DFT results

We ran r2SCAN+U+rVV10 on RbTlFe2Br8 in P-1 and found that its shortest Fe–Br distance is 2.35 Å, its shortest Tl–Br distance is 3.26 Å and its shortest Rb–Br distance is 3.37 Å. We ran r2SCAN+U on copper(II) fluoride in Pbcn, #60 and found that its Cu 3d electron count per atom (filled states) is 9.1, its occupied Cu 3d band centre relative to the VBM is -2.63 eV, its F 2p electron count per atom (filled states) is 5.7 and its occupied F 2p band centre relative to the VBM is -2.99 eV. When Sr6ZnAl2 in Immm, #71 is calculated with r2SCAN meta-GGA, the worst-axis ρ0λ is 79.3 ×10⁻¹⁶ Ω m² and the degree of transport spin polarisation is -15 %. We ran r2SCAN meta-GGA on Ba2NiCuZn6 in Fm-3m and found that its Ba 5p electron count per atom (filled states) is 6.0, its normalized first moment of the occupied Ba 5p projected density of states about EF is -14.06 eV, its Ni 3d electron count per atom (filled states) is 9.1, its normalized first moment of the occupied Ni 3d projected density of states about EF is -2.17 eV, its Cu 3d electron count per atom (filled states) is 9.8 and its normalized first moment of the occupied Cu 3d projected density of states about EF is -3.60 eV.